Computed values

HSE06 predicts that Ca_Ga-S_N in α-GaN (charge +1, spin 1/2, about Cs symmetry, nucleus: N with 3 Ga at 1.95 to 2.02 Å and 1 Ca at 2.22 Å, with the most spin) has a principal ¹⁴N hyperfine value (smallest in size) of -6.60 MHz, a principal ¹⁴N hyperfine value (middle in size) of -6.81 MHz, a principal ¹⁴N hyperfine value (largest in size) of 102 MHz and a core-polarization part of the isotropic ¹⁴N hyperfine coupling of -36.8 MHz.
rev-vdW-DF2 predicts that the band of the O-H stretch of hydrogen-bonded OH bonded to two Zn (one mode per cell) at the reacting site before the step O-AlCl2* + H2O → O-AlCl(OH)* + HCl (earlier: AlCl3 monomer binds at O-H and loses Cl as HCl) on OH-terminated amorphous InGaZnO₄ (6.9 OH nm⁻²) (lateral cell size 1.2 nm²) (remark: one small patch, and a learned potential made the glass) has a mean length of the stretching bonds of 0.985 Å.
r²SCAN gives the point defect Au_Ga in monoclinic Ga₂O₃ (Ga sublattice position coordinated by 6 O atoms, mean separation 2.00 Å, total spin magnetization 1 μB (charge state -1), 0 μB (charge state -2)) (remark: it has rearranged away from the named sites) a mass-weighted displacement ΔQ between the charge states (-1/-2) of 14.71 amu^½ Å and a largest displacement of an atom between the charge states (-1/-2) of 1.00 Å.
LAK on r2SCAN geometries predicts that a Ga atom (bonded to 4 O at 1.83 to 1.87 Å) (the lower in coupling of 2 such) in amorphous In-Ga-Zn oxide (In:Ga:Zn = 2:1:3) (defect-free, quenched sample 4) (remark: such values missed their lab check; a learned potential made the glass) has a quadrupole coupling C_Q of ⁷¹Ga of 5.2 MHz.
r2SCAN+rVV10 gives the band of the Al-O stretch of O bonded to two Al and Ru (mixed with the Ru-O stretch of O bonded to two Al and Ru; one mode per cell) at the reacting site after the step O-H* + RuCp2 → O-Ru(C5H5)* + CpH on hydroxylated alpha-Al₂O₃ (0001) carrying 15.3 × 10¹⁴ bridging OH/cm² (lateral cell size 1.4 nm²) (remark: the product may have lower forms) a mean length of the stretching bonds of 1.771 Å, a Cartesian force constant between the bond's two atoms (along the bond) of 13.2 eV/Å² and a share of the named motion in the band of 61 %.
RPBE//rev-vdW-DF2 predicts that the dissociation of adsorbed Si₂Cl₆ into adsorbed SiCl₂SiCl₃ and Cl on Mo/Si-terminated tetragonal MoSi₂(110) (remark: not checked against measurements) has a reaction energy (each species adsorbed separately) of -1.05 eV.
transition-state theory on rev-vdW-DF2//r2SCAN+rVV10 gives the reaction PH3(g) → PH2* + H* (dissociative adsorption; PH2 goes to the In atom and H to the As atom) at two bonded surface atoms (bare In and bare As) on bare GaAs(110) (1.35 nm² slab cell) (remark: r2SCAN+rVV10 missed its lab check on barriers; the adsorbed state is at another site) a log10 of the rate constant of crossing the barrier in s⁻¹ (from the adsorbed state, 400 °C) of 2.2, a log10 of the rate constant of crossing the barrier in s⁻¹ (from the adsorbed state, 550 °C) of 4.1 and a log10 of the rate constant of crossing the barrier in s⁻¹ (from the adsorbed state, 700 °C) of 5.4.
optB86b-vdW gives a stack of α-In2Se3-type Ga2Se3 (fourfold side down), α-In2Se3-type Ga2Se3 (fourfold side down) and α-In2Se3-type Ga2Se3 (fourfold side up) (bottom to top) in AbBcA BcCaB CbAaC stacking (sites labeled bottom to top, uppercase for anions and lowercase for cations) (remark: not checked against measurements; rough, as the gap is nearly or fully closed; sensitive to the choice of valence shells) an interlayer binding energy (per interface) of 20.34 meV/Å².
r2SCAN+rVV10 predicts that the reaction Cu* + Cl* + HNMe2(g) → Cu(NMe2)* + HCl(g) at a top Cu atom (originally bonded to 4 Cl) on CuCl₂ surface with (001) orientation (lateral cell area of 1.67 nm²) (remark: not checked against measurements; a lower magnetic state may exist) has a reaction energy of the ligand's uptake of 0.82 eV.
DD-PBE0 on HSE06 geometries predicts that Al_Si-V_O in hafnon (HfSiO₄) (charge 0, spin 1/2, about Cs symmetry, nucleus: Si with 4 O at 1.63 to 1.65 Å, 5.46 Å from the atom with the most spin) (remark: the isotropic part lacks core polarization) has an isotropic ²⁹Si hyperfine coupling a of -17.5 MHz and an axial ²⁹Si hyperfine coupling b (A∥ = a + 2b) of -0.71 MHz.
HSE06 gives a Si vacancy with added 2 H near the interface of HfO2/SiO2 on Si(001) (d = 3.0 Å into Si, interface 1: upper Si(001)/SiO₂) (remark: one site in one model; one charge is only metastable; this method missed its lab check) a transition level above valence band of Si (+2/+1) of -0.19 eV, a transition level above valence band of Si (+1/0) of -0.05 eV and a transition level above valence band of Si (-1/-2) of 1.44 eV.
RPBE//rev-vdW-DF2 gives the reaction Rh(Me-amd)(CO)2* → Rh(CO)2* + Me-amd* on Rh(111) (Me-amd: N,N'-dimethylacetamidinate) (remark: a ligand is bound by another atom than usual) an activation barrier from the adsorbed reactant of 0.38 eV.
HSE06 on r2SCAN+rVV10 geometries gives a bilayer of H-WSeTe (Te-W-Se from the bottom) on H-WSeTe (Se-W-Te from the bottom) in AbA CbC stacking (sites labeled bottom to top, uppercase for anions and lowercase for cations) (remark: not checked against measurements) a valence band maximum relative to the vacuum above (at K) of -5.666 eV, a share of the valence band maximum on layer 1 from the bottom of 50 %, a share of the valence band maximum on layer 2 from the bottom of 50 %, a conduction band minimum relative to the vacuum above (at 0.58 of the way from Γ to K) of -3.877 eV, a share of the conduction band minimum on layer 1 from the bottom of 50 % and a share of the conduction band minimum on layer 2 from the bottom of 50 %.
harmonic transition-state theory on r2SCAN+rVV10//rev-vdW-DF2 gives the reaction Si3H8* → SiH3SiH2* + SiH3* on Si-terminated PtSi(011) (axes b < a < c) precovered with 5.1 F per nm² (1.58 nm² cell) (remark: the same calculation in rev-vdW-DF2 missed its lab check on clean surfaces' barriers; the barrier may be too high, as the path starts above the reactants' lowest state; the surface itself rearranges; the layer rearranges into a higher form than its reference, and a lower one may exist) a log10 of the backward rate constant in s⁻¹ (300 °C, per site at unit coverages) of -22.1 and a log10 of the reaction probability per collision from the gas (300 °C, if the layer doesn't block it) of -32.2.
optB88-vdW//rev-vdW-DF2 predicts that the reaction Mo(CH2CHCH2)Cp(CO)2* + O* → Mo(CH2CHCH2)(CO)2* + cyclo[CH(O)CHCHCHCH]* on Mo(110) precovered with 9.1 O per nm² (simulation cell of 1.75 nm² in the surface plane) (remark: the same calculation in rev-vdW-DF2 missed its lab check on clean surfaces' barriers; the layer rearranges into a higher form than its reference, and a lower one may exist; the clean surface's value is doubtful; the barrier may be too low, as DFT didn't follow the whole path; only an estimate, as no saddle converged; the clean surface's cell may differ in width; it binds differently on the clean surface) has an energy of the transition state less that on the clean surface, both relative to the gas of 2.34 eV.
r²SCAN predicts that the fcc Ir(111) / Ir2Si-terminated MnP-type IrSi(101) junction (bottom-up layer order, 12:3 surface-cell ratio, up to 1.8% applied strain, close-packed rows parallel) (remark: an idealized interface) has an interlayer spacing (between the lower Ir and the upper IrSi) of 2.41 Å, a shortest Ir-Si distance (between the lower Ir and the upper IrSi) of 2.40 Å and a shortest Ir-Ir distance (between the lower Ir and the upper IrSi) of 2.50 Å.
LAK on r2SCAN geometries gives an O atom (bonded to 1 In and 2 Zn; 3.66 Å from the defect) at an O vacancy holding one H (charge +1; as H on metal; the missing O was bonded to 2 In, 1 Ga and 1 Zn; nearest metals Ga at 1.9 Å, In at 2.3 Å, Zn at 2.5 Å, In at 2.7 Å and In at 3.9 Å) in non-crystalline In–Ga–Zn oxide with [In]:[Ga]:[Zn] = 4:1:1 (remark: such values missed their lab check; a learned potential made the glass) a quadrupole coupling C_Q of ¹⁷O of 4.91 MHz.
RPBE on rescaled r2SCAN geometries predicts that O trapped at a vacancy of Ta in TaSi2 (P6222) (remark: not checked against measurements) has a log10 of the vacancies per host atom needed to trap half of the O (100 °C) of -24.3, a log10 of the vacancies per host atom needed to trap half of the O (400 °C) of -13.7 and a log10 of the vacancies per host atom needed to trap half of the O (800 °C) of -8.8.
HSE06 + one-dimensional multiphonon theory predicts that Au_Si-Crᵢ in c-Si (spin-polarized, total moment 2 μB at charge state +1 and 3 μB at charge state 0) (remark: may be a broken-symmetry spin state; other routes probably dominate; such values missed their lab check badly, and real capture can be far faster) has a direct multiphonon capture cross-section at 300 K (hole capture at charge 0) of 2.2e-15 cm², a direct multiphonon capture cross-section at 150 K (hole capture at charge 0) of 1.4e-15 cm², a direct multiphonon capture cross-section at 450 K (hole capture at charge 0) of 3.1e-15 cm², a direct multiphonon capture coefficient at 300 K (hole capture at charge 0) of 3.5e-08 cm³/s and an activation energy of the capture cross-section near 300 K (hole capture at charge 0) of 0.02 eV.
a mean-field microkinetic model on rev-vdW-DF2 (worse than guessing on published processes) predicts that thermal atomic layer deposition of Ni on Ni(111) using Ni(tmeda)Cl₂ followed by H₂O₂ (doses: 10 Pa for 2 s then 100 Pa for 10 s, with 5 s purges, tmeda: tetramethylethylenediamine) (remark: this model missed its lab check; may miss an oxide, with no Hubbard U; the model has no sink for the precursor's carbon, so any that stays limits growth; no growth of Ni, with solid NiO favoured; that may be false, as this functional puts deposition too far uphill) has a net Ni growth per cycle (200 °C) of 0.00 atoms/nm², a net Ni growth per cycle (300 °C) of 0.00 atoms/nm² and a net Ni growth per cycle (400 °C) of 0.00 atoms/nm².
PBEsol on rescaled r2SCAN geometries predicts that Ti (P6₃/mmc) (remark: not checked against measurements) has a bulk ballistic conductance per area at 300 K (along [1-100]) of 0.630 ×10¹⁵ S/m².
PBE0-D3(BJ)/SMD//B3LYP-D4 predicts that the aqueous cleavage of the Si-Si bond of SiH(OSiH3)2-SiH3 (a cluster model of silicon's native oxide) by HF with H3O⁺ (associative mechanism, 3 additional explicit waters, preformed etchant complex at 1 mol/L) (remark: this method missed its lab check) has a Gibbs energy barrier at 25 °C (largest rise from the reactants or any minimum reached first) of 125.0 kJ/mol and a log10 of the Eyring rate per bond in s⁻¹ (25 °C, 1 mol/L of preassociated etchant) of -9.1.
ωB97X-D3(BJ) predicts that the gas-phase abstraction Co(Me-amd)2 + OH → Co(CH3NC(CH2)NCH3)(Me-amd) + H2O (Me-amd: N,N'-dimethylacetamidinate) has a O-H distance (new bond in the second product) of 0.96 Å, a O-H Mayer bond order (new bond in the second product) of 1.00 and a Hirshfeld charge on the O in the second product of -0.33 e.
HSE06 gives the point defect Os_Zr in m-ZrO₂ (charge +3, spin 1/2, about C1 symmetry, nucleus: O with 1 Os at 2.11 Å, 3 Zr at 2.22 to 2.35 Å and 2 O at 2.34 to 2.39 Å, 2.11 Å from the atom with the most spin) a principal ¹⁷O hyperfine value (smallest in size) of 0.82 MHz, a principal ¹⁷O hyperfine value (middle in size) of -3.24 MHz, a principal ¹⁷O hyperfine value (largest in size) of 8.95 MHz and a core-polarization part of the isotropic ¹⁷O hyperfine coupling of -1.67 MHz.
LAK on r2SCAN geometries predicts that an O atom (bonded to 3 Ga at 1.82 to 1.88 Å) (the lower in coupling of 2 such) in amorphous InGaO_x (In/Ga = 1/5) (sample 4, generated by quenching, no defect introduced) (remark: such values missed their lab check; a learned potential made the glass) has a quadrupole coupling C_Q of ¹⁷O of 3.92 MHz.
optB86b-vdW gives a bilayer of boron phosphide on WSSe (Se-W-S from the bottom) midway between AbA Ba and AbA Cb stacking (bottom-up stacking notation, uppercase anions, strained into a commensurate 1×1 cell) (remark: not checked against measurements) an electrostatic potential step (vacuum above minus below) of -586.0 mV.
RPBE//rev-vdW-DF2 predicts that CHCHNH₂* → CHCHNH* + H* on the Ni/Si-terminated NiSi(010) surface (lattice parameters b < a < c) (remark: not checked against measurements) has a reaction energy (each species adsorbed separately) of -0.56 eV.
PBEsol ΔSCF on r2SCAN+rVV10 geometries gives a Si atom (in Cl3Si; bonded to 3 Cl, and to 2 O of the surface) of reacted SiCl4 (split into Cl3Si (on Hf and O) and Cl (with no bond to the surface)) on hydroxylated (1̄11) facet of m-HfO₂ bearing 2.3 terminal and 2.3 bridging OH groups plus 2.3 adsorbed H₂O per nm² (adsorption density 0.76 nm⁻²) (remark: not checked against measurements; other products may be lower) a core-level Si 2p3/2 binding-energy shift (relative to Si bonded to 4 Cl in gaseous SiCl4) of -2.78 eV.
RPBE//r2SCAN+rVV10 predicts that the reaction 1/2 O2(g) → O(surface) on initially bare 4H-SiC(11-20), after adsorbing 7.5 O per nm² (1.07 nm² cell) (remark: r2SCAN+rVV10 missed its lab check on metals; a rebuilt layer, which a real surface needn't reach) has a mean reaction energy (from zero up to this coverage) of -3.86 eV and a mean reaction energy (from 3.7 per nm² up to this coverage) of -3.98 eV.
rev-vdW-DF2 gives CH₂NH₂ on η2-CuAl(001) with mixed Al/Cu termination (cell axes ordered b < c < a) a shortest bond from adsorbate C to surface Al of 2.05 Å, a shortest bond from adsorbate N to surface Al of 2.05 Å, a C-H bond length within the adsorbate of 1.10 Å, a C-N bond length within the adsorbate of 1.51 Å and a N-H bond length within the adsorbate of 1.03 Å.
HSE06 on r2SCAN geometries gives an O atom (bonded to 2 Ga and 1 Zn; 3.72 Å from the defect) at interstitial H (charge +1; as a hydroxyl; nearest metals Ga at 2.4 Å, Ga at 2.5 Å, Zn at 2.5 Å, Ga at 2.6 Å and Ga at 3.4 Å) in amorphous GaZnO_x (Ga/Zn = 2/1) (remark: such values missed their lab check; a learned potential made the glass; includes a lasting rearrangement of the glass) a quadrupole coupling C_Q of ¹⁷O of -5.41 MHz.
r²SCAN predicts that the point defect Pt_Ga in CuAu-I ordered InGaAs₂ (P4̄m2) (q = -1, mostly random alloy modeled by alternating In/Ga (001) layers) (remark: such values missed their lab check; one k-point can split like atoms by about 0.3 eV) has an initial-state As 3d binding-energy shift from the perfect crystal (mean over 3 atoms 2.4 Å from the defect's centre, the lower in value of 2 sorts there) of -0.20 eV, an initial-state As 3d binding-energy shift from the perfect crystal (one atom 2.4 Å from the defect's centre, the higher in value of 2 sorts there) of -0.11 eV and an initial-state As 3d binding-energy shift from the perfect crystal (one atom 4.9 Å from the defect's centre) of -0.23 eV.